Q: What does HSE06 give for a Li–Be defect pair (Li_Ga–Be_Ga) in β-gallium oxide (charge 0, spin 1/2, on the Ga site with 4 O at a mean 1.84 Å and the Ga site with 4 O at a mean 1.84 Å, about C1 symmetry, nucleus: Ga with 4 O at 1.82 to 1.87 Å, 1.87 Å from the atom with the most spin) (remark: the isotropic part lacks core polarization)?
A: The ⁶⁹Ga A-tensor eigenvalue of least magnitude is -71.7 MHz, the middle principal value of A(⁶⁹Ga) by magnitude is -74.5 MHz and the gallium-69 hyperfine parameter along the principal axis of strongest coupling is -75.9 MHz.

Task: estimate the HSE06 ΔSCF on r2SCAN geometries result for an O atom (neighbours Zn at 1.96 Å (which has 4 O), Zn at 1.99 Å (4 O), Zn at 1.99 Å (5 O), In at 2.19 Å (4 O); 2.51 Å from the defect) at an O vacancy with one H 2.9 Å away (charge -1; as H on metal; the missing O was bonded to 1 In and 3 Zn; the metals nearest to the vacant site are Zn at 1.5 Å, Zn at 1.6 Å, Zn at 1.9 Å, In at 2.7 Å and In at 2.9 Å) in a-InZnO (In:Zn = 1:2) (remark: not checked against measurements; a learned potential made the glass; metals trap two of the electrons, and in HSE06 such forms are almost never as stable as charge +1; without the cell's charged background, about 0.2 eV higher per unit of positive charge).
Answer: XPS chemical shift ΔE_b of the O 1s level relative to its mean in the defect-free film -0.07 eV

Task: estimate the PBEsol on HSE06 geometries result for a Si–Cd defect pair (Si_Ga–Cd_Ga) in wurtzite gallium nitride (charge +1, spin 1/2, about C1 symmetry, nucleus: N with 3 Ga at 1.95 Å and 1 Cd at 2.27 Å, with the most spin).
Answer: a_iso(¹⁴N) 8.61 MHz, ¹⁴N anisotropic hyperfine constant b (A∥ = a + 2b) 13.2 MHz, ¹⁴N nuclear quadrupole coupling constant 1.23 MHz and Voronoi atomic spin population ρ 0.278 electrons

Task: estimate the r2SCAN ΔSCF on r2SCAN+rVV10 geometries result for a surface N atom (bonded to 5 Ta, and to Si of the adsorbate; 0.6 Å below the adsorbate-free surface's top heavy atom) beside intact adsorbed SiH3(NiPr2) on TaN(100) (cubic, clean, distorted) (adsorbate coverage of 0.65 per nm²) (remark: its lab check passed, but had no case like this; the thin slab distorts; the surface is metastable, as it has a lower form; the slab is probably too thin, so it may be 0.4 eV off; at best metastable, as a reacted form is lower).
Answer: N 1s core-level binding energy relative to E_F (calibrated against one experimental peak) 397.85 eV, N 1s BE shift from the substrate signal -0.58 eV, initial-state contribution to the N 1s core-level shift relative to the substrate peak -0.84 eV and N 1s XPS shift due to final-state effects, measured from the substrate's own peak 0.26 eV

Task: estimate the HSE06 on r2SCAN+rVV10 geometries result for polar orthorhombic (Pca21) Hf0.5Zr0.5O2 with N on 3.12% of the anion sites and compensating vacancies on 1.56% of the O sites ((111) film at +2% biaxial strain, one quasi-random Hf16Zr16O61N2 cell, uniform polarization reversal through the tetragonal structure).
Answer: calculated band-gap energy (at the transition state) 4.79 eV

Task: estimate the RPBE//rev-vdW-DF2 result for the reaction CO* → C* + O* on Al/Co-terminated CoAl(110) precovered with 6.6 O per nm² (0.91 nm² cell) (remark: any barrier to entering the layer is left out).
Answer: E_a,app (from the gas-phase reactant) 0.04 eV

Task: estimate the r²SCAN result for the P_Si–H complex near the Si(001)/Si3N4 interface (z = 9.3 Å into Si, with z = 0 at interface 1) (remark: one site in one model; the passivant doesn't stay bonded at the defect; its depth differs with its charge; not checked against measurements).
Answer: E_b vs. free H atom (E_F at Si midgap, positive if bound) 1.18 eV and energy required to remove H as a free atom with E_F at the bottom of the Si conduction band 1.56 eV

Q: What does r2SCAN+rVV10//rev-vdW-DF2 give for the reaction 2.362 W(s) + CH3CH2OH(g) → 0.02128 W17O47(s) + 2 WC(s) + 3 H2(g) (remark: not checked against measurements)?
A: The reaction energy from total electronic energies is -1.01 eV, the reaction free energy ΔG(T = 200 °C, p_i = 1 bar for each gas) is -2.49 eV, the reaction free energy ΔG(T = 300 °C, p_i = 1 bar for each gas) is -2.66 eV and the reaction free energy ΔG(T = 400 °C, p_i = 1 bar for each gas) is -2.83 eV.